[r²SCAN+rVV10] hexagonal NbB2 (0001)/trigonal Ta2C (0001): work per unit area to separate the interface into two free surfaces = 6.93 J/m2, minimum atom–atom distance between film and substrate = 2.42 angstrom, work function of NbB2 minus that of Ta2C = 1.36 eV
[r²SCAN+rVV10] face-centered cubic Ag (111)/trigonal Sm2O2S (01-11), fit 2 (remark: this method failed a lab check: work of separation): work per unit area to separate the interface into two free surfaces = 0.813 J/m2